First-principles data

Q: What does HSE06 give for the (100) surface plane of Ag1 Au1 Sc1 (#129) (8.8 Å film)?
A: The D(E) averaged from about 0.2 eV below to about 0.2 eV above E_F is 0.413 states/eV per atom.

Task: estimate the HSE06 result for the (010) surface plane of N5 Ti1 V1 Zr3 (#44) (8.9 Å film) (remark: not the ground state).
Answer: D(E) averaged from about 0.2 eV below to about 0.2 eV above E_F 0.141 states/eV per atom and maximum local spin moment 2.147 μ_B

Q: What does optB88-vdW give for In4 Ir1 Rh2 (#166)?
A: The D(E) averaged from about 0.2 eV below to about 0.2 eV above E_F is 0.514 states/eV per atom.

Task: estimate the PBEsol result for the (001) surface plane of As1 Co1 V1 (#62) (10.3 Å film).
Answer: D(E) averaged from about 0.2 eV below to about 0.2 eV above E_F 0.908 states/eV per atom, spin polarization near the Fermi level -23.27 % and maximum local spin moment 1.108 μ_B

Q: What does r2SCAN+rVV10 give for Hf1 Ir2 Mn1 (#225)?
A: The D(E) averaged from about 0.2 eV below to about 0.2 eV above E_F is 0.221 states/eV per atom, the Fermi-surface average of v_F is 4.504 10⁵ m/s, the spin polarization near the Fermi level is 70.85 % and the maximum local spin moment is 4.140 μ_B.

Task: estimate the HSE06 result for the (100) surface plane of Cu2 Ru1 Ta1 (#139) (3.6 Å film).
Answer: D(E) averaged from about 0.2 eV below to about 0.2 eV above E_F 0.466 states/eV per atom

Q: What does PBEsol give for Eu1 F1 O1 (#166)?
A: The D(E) averaged from about 0.2 eV below to about 0.2 eV above E_F is 1.570 states/eV per atom, the spin polarization near the Fermi level is 100 % and the maximum local spin moment is 6.021 μ_B.

Q: What does r2SCAN give for Al4 Pt1 Ru3 (#166)?
A: The D(E) averaged from about 0.2 eV below to about 0.2 eV above E_F is 0.300 states/eV per atom.

Task: estimate the SCAN+rVV10 result for a (100) film of Mg4Pt2Ga3 (about 14 Å thick (on the ordered crystal's own axes), with Li for the outermost Mg).
Answer: D(E) averaged from about 0.2 eV below to about 0.2 eV above E_F 0.371 states/eV per atom

Task: estimate the PBEsol result for the (101̄0) surface plane of Ge1 Ni6 Zn2 (#189) (11.7 Å film).
Answer: D(E) averaged from about 0.2 eV below to about 0.2 eV above E_F 0.854 states/eV per atom

Task: estimate the PBEsol result for the (110) surface plane of In1 Mg3 Zn1 (#12) (8.1 Å film) (remark: doubtful).
Answer: D(E) averaged from about 0.2 eV below to about 0.2 eV above E_F 0.351 states/eV per atom

Q: What does HSE12s give for the (100) surface plane of La4 O1 Sn2 (#139) (12.1 Å film)?
A: The D(E) averaged from about 0.2 eV below to about 0.2 eV above E_F is 0.972 states/eV per atom.

Q: What does HSEsol give for the (110) surface plane of Ge1 Rh2 Zn1 (#123) (8.5 Å film) (remark: doubtful)?
A: The D(E) averaged from about 0.2 eV below to about 0.2 eV above E_F is 0.314 states/eV per atom.

Task: estimate the PBEsol result for the (110) surface plane of Ir1 La2 Pd1 (#123) (10.1 Å film).
Answer: D(E) averaged from about 0.2 eV below to about 0.2 eV above E_F 0.625 states/eV per atom

Task: estimate the PBEsol result for Cu1 F6 Pt1 (#148).
Answer: D(E) averaged from about 0.2 eV below to about 0.2 eV above E_F 0.683 states/eV per atom, spin polarization near the Fermi level -99.87 %, Voigt–Reuss–Hill shear modulus 15.00 GPa, Hill-averaged Young's modulus 39.71 GPa, C11 49.94 GPa and C12 18.21 GPa

Q: What does HSE06 give for Co1 Ni3 Pt1 (#107)?
A: The D(E) averaged from about 0.2 eV below to about 0.2 eV above E_F is 0.378 states/eV per atom, the spin polarization near the Fermi level is -38.79 % and the maximum local spin moment is 2.097 μ_B.

Task: estimate the HISS result for the (100) surface plane of B1 Ir1 (#129) (12.8 Å film).
Answer: D(E) averaged from about 0.2 eV below to about 0.2 eV above E_F 0.284 states/eV per atom

Q: What does PBEsol give for a (0001) film of TaAlSi (about 11 Å thick, with Ge for the outermost Al) (remark: doubtful: the average over energy may be far from the value at the Fermi level itself, and can even change the other way)?
A: The D(E) averaged from about 0.2 eV below to about 0.2 eV above E_F is 0.556 states/eV per atom.

Task: estimate the HSE12 result for the (112̄0) surface plane of C2 Hf1 N2 Ti3 (#160) (7.7 Å film).
Answer: D(E) averaged from about 0.2 eV below to about 0.2 eV above E_F 0.223 states/eV per atom

Task: estimate the PBEsol result for Ir2Co2NiAl5 (P2/m).
Answer: D(E) averaged from about 0.2 eV below to about 0.2 eV above E_F 0.415 states/eV per atom, Voigt–Reuss–Hill shear modulus 104.0 GPa, Hill-averaged Young's modulus 267.6 GPa, Voigt-Reuss-Hill Poisson ratio ν_VRH 0.286, speed of sound (longitudinal, polycrystalline) 6.073 km/s and shear sound speed (polycrystalline) 3.323 km/s

Task: estimate the HSE06 result for Mg1 Pt1 Sn1 (#189).
Answer: D(E) averaged from about 0.2 eV below to about 0.2 eV above E_F 0.264 states/eV per atom

Task: estimate the mBEEF result for the (0001) surface plane of Pt6 Si1 Y2 (#166) (17.3 Å film).
Answer: D(E) averaged from about 0.2 eV below to about 0.2 eV above E_F 0.294 states/eV per atom

Q: What does PBEsol give for the (112̄0) surface plane of Cu3 Ni1 (#187) (6.2 Å film)?
A: The D(E) averaged from about 0.2 eV below to about 0.2 eV above E_F is 0.674 states/eV per atom, the spin polarization near the Fermi level is -25.47 % and the maximum local spin moment is 0.355 μ_B.

Q: What does PBEsol give for the (111) surface plane of N1 Ni6 Pd2 (#225) (16.9 Å film)?
A: The D(E) averaged from about 0.2 eV below to about 0.2 eV above E_F is 1.368 states/eV per atom.